DFT results

[PBEsol] ScRhPtSn [I-4m2, #119] (remark: without LO-TO splitting): maximum zone-center phonon frequency (no LO-TO splitting) = 271 1/cm